According to r2SCAN+rVV10, Cs4SnTe4 (P-43n) has a ρ_calc of 4.25 g cm⁻³, an energy relative to competing phases of 6 meV/atom and an E_coh of 2.92 eV per atom. At the r2SCAN+U level, CoFe3Rh8O16 (Cm) shows a ρ_calc of 6.90 g cm⁻³ and an energy relative to competing phases of 34 meV/atom. According to r2SCAN meta-GGA, MnCoRhSi (P4/nmm) has a ρ_calc of 8.43 g cm⁻³, an energy relative to competing phases of -10 meV/atom, an E_coh of 5.13 eV per atom and a density of states at the Fermi level of 0.23 per eV per atom. According to r2SCAN meta-GGA, Li2AlNbO4 (P63/mmc) has a ρ_calc of 4.67 g cm⁻³, an energy relative to competing phases of 10 meV/atom and an E_coh of 5.85 eV per atom. At the r2SCAN meta-GGA level, Ca2V2O7 (P41212) shows a ρ_calc of 3.25 g cm⁻³, an energy relative to competing phases of 6 meV/atom and an E_coh of 6.03 eV per atom. At the r2SCAN+rVV10 level, HfPtBi (F-43m) shows a ρ_calc of 14.03 g cm⁻³, an energy relative to competing phases of 303 meV/atom, an E_coh of 5.62 eV per atom and a density of states at the Fermi level of 0.85 per eV per atom. At the r2SCAN meta-GGA level, FeRuP8 (P-1) shows a ρ_calc of 4.35 g cm⁻³, an energy relative to competing phases of 205 meV/atom and an E_coh of 4.04 eV per atom. According to r2SCAN meta-GGA, BSO4F (P3) has a ρ_calc of 2.33 g cm⁻³, an energy relative to competing phases of 5 meV/atom and an E_coh of 4.92 eV per atom. At the r2SCAN meta-GGA level, MgSi5C5 (P3m1) shows a ρ_calc of 3.15 g cm⁻³, an energy relative to competing phases of 44 meV/atom and an E_coh of 5.97 eV per atom. According to r2SCAN+rVV10, AgSbTe (C2/m) has a ρ_calc of 7.10 g cm⁻³, an energy relative to competing phases of 50 meV/atom, an E_coh of 2.85 eV per atom and a density of states at the Fermi level of 0.21 per eV per atom. According to r2SCAN+rVV10, ZnIn2GeN4 (I-42m) has a ρ_calc of 6.62 g cm⁻³, an energy relative to competing phases of 45 meV/atom and an E_coh of 4.01 eV per atom. At the r2SCAN meta-GGA level, AlCP2N3 (P21/m) shows a ρ_calc of 3.22 g cm⁻³ and an E_coh of 5.23 eV per atom. At the r2SCAN+U level, Ti2WO7 (C2/m) shows a ρ_calc of 5.13 g cm⁻³ and an energy relative to competing phases of 85 meV/atom. According to r2SCAN+U, FeAlF5 (Immm) has a ρ_calc of 3.57 g cm⁻³ and an energy relative to competing phases of 16 meV/atom. According to r2SCAN meta-GGA, AlTi2O4N (Cmcm) has a ρ_calc of 3.83 g cm⁻³, an energy relative to competing phases of 76 meV/atom and an E_coh of 6.53 eV per atom. At the DFT (PBEsol) level, ScNbTe3 (R3m) shows a ρ_calc of 6.60 g cm⁻³, an energy relative to competing phases of 178 meV/atom and a density of states at the Fermi level of 0.46 per eV per atom. According to r2SCAN meta-GGA, In2Ga4O9 (P63/mcm) has a ρ_calc of 6.55 g cm⁻³, an energy relative to competing phases of 25 meV/atom and an E_coh of 4.77 eV per atom. According to r2SCAN meta-GGA, TlCu3S2 (Pbcn) has a ρ_calc of 6.64 g cm⁻³, an energy relative to competing phases of 39 meV/atom and an E_coh of 3.54 eV per atom. According to rev-vdW-DF2, Y2Sb2B3N3Te6 (P3) has a ρ_calc of 5.22 g cm⁻³ and an energy relative to competing phases of 32 meV/atom. At the r2SCAN meta-GGA level, KBa3Bi2In2O12 (R-3m) shows a ρ_calc of 7.08 g cm⁻³, an energy relative to competing phases of 73 meV/atom, an E_coh of 4.37 eV per atom and a density of states at the Fermi level of 0.15 per eV per atom. According to r2SCAN meta-GGA, YGaN2 (Pbca) has a ρ_calc of 5.93 g cm⁻³ and an E_coh of 5.19 eV per atom. According to r2SCAN meta-GGA, BaIr4B4 (P42/n) has a ρ_calc of 13.03 g cm⁻³, an energy relative to competing phases of 39 meV/atom, an E_coh of 6.59 eV per atom and a density of states at the Fermi level of 0.47 per eV per atom. At the r2SCAN meta-GGA level, YSbO4 (P-1) shows a ρ_calc of 6.08 g cm⁻³, an energy relative to competing phases of -62 meV/atom and an E_coh of 5.63 eV per atom. At the r2SCAN meta-GGA level, CrB2 (P63/mmc) shows a ρ_calc of 5.26 g cm⁻³, an E_coh of 5.63 eV per atom and a density of states at the Fermi level of 0.31 per eV per atom. In experiments on CrB2 (P6/mmm), the density is 5.2 g/cm³ (ceramic, bulk density). According to r2SCAN meta-GGA, β-FeP4 has a ρ_calc of 4.12 g cm⁻³ and an E_coh of 3.99 eV per atom. In experiments on FeP4 (monoclinic, P21/c), the density is 4.133 g/cm³. At the r2SCAN meta-GGA level, ZnNi2O3 (P-3m1) shows a ρ_calc of 6.90 g cm⁻³, an energy relative to competing phases of 45 meV/atom and an E_coh of 4.50 eV per atom. At the r2SCAN+rVV10 level, Cs14Rb4O7 (P-3) shows a ρ_calc of 3.29 g cm⁻³, an energy relative to competing phases of 50 meV/atom, an E_coh of 2.32 eV per atom and a density of states at the Fermi level of 0.17 per eV per atom. At the r2SCAN meta-GGA level, WReB4 (Pmma) shows a ρ_calc of 12.32 g cm⁻³, an energy relative to competing phases of 4 meV/atom, an E_coh of 7.12 eV per atom and a density of states at the Fermi level of 0.25 per eV per atom. According to r2SCAN+rVV10, Th4GeTeSe2 (P4/mmm) has a ρ_calc of 9.57 g cm⁻³, an energy relative to competing phases of 75 meV/atom, an E_coh of 6.06 eV per atom and a density of states at the Fermi level of 0.68 per eV per atom. According to r2SCAN meta-GGA, Na4MoO5 (P21/c) has a ρ_calc of 3.77 g cm⁻³, an energy relative to competing phases of -91 meV/atom and an E_coh of 4.48 eV per atom. According to r2SCAN meta-GGA, ordered Mg0.5Cd0.5P2 (F222) has a ρ_calc of 3.28 g cm⁻³, an energy relative to competing phases of 42 meV/atom and an E_coh of 3.05 eV per atom. At the r2SCAN meta-GGA level, MoAlSi (P3112) shows a ρ_calc of 5.89 g cm⁻³, an energy relative to competing phases of 17 meV/atom and a density of states at the Fermi level of 0.55 per eV per atom.